Calculated properties

formula; space group; system; functional; remark; net magnetic moment μ [μB/atom]
PrRhNiGeSb; P4/nmm; -; PBEsol+SOC; -; 0.43
UAgSb2; P4/nmm; -; PBEsol+SOC; -; 0.51
Mn2CoInN; P4/mmm; +2% biaxial strain in the (001) plane; r2SCAN; -; 1.43
ErNiAs; F-43m; -; LDA; -; 0.95
BaMoPO6; P312; -; N12; -; 0.11
CoPtRu6Si8; Pm; -; AM05; -; 0.03
CuSiO3 (copper metasilicate); R-3; -; MS1; -; 0.20
Mn2Ag; I4/mmm; -; r2SCAN+rVV10; not the ground state; 2.55